Crystal & Case & Method & Remark & Binding energy relative to interstitial H 5.3 Å into amorphous In3GaZn2O8, bound positive, Fermi level at the amorphous In3GaZn2O8 valence band edge [eV] & H binding energy relative to interstitial H 5.3 Å into a-In3GaZn2O8, positive if bound, EF at midgap of a-In3GaZn2O8 [eV] & Eb (positive if bound) vs. interstitial H 5.3 Å into amorphous In3GaZn2O8, EF at the conduction band minimum of amorphous In3GaZn2O8 [eV] \\
\hline
V_O–H complex near the a-Al2O3/a-In3GaZn2O8 interface & depth in a-In3GaZn2O8 = 1.3 Å, relative to interface 1 & HSE06 & one site in one model; a nearby site is lower; a lower state of another sort isn't counted; a lower structure may be missing; the passivant doesn't stay bonded at the defect; includes a wider rearrangement of the stack; not checked against measurements & -0.19 & -0.19 & -0.19 \\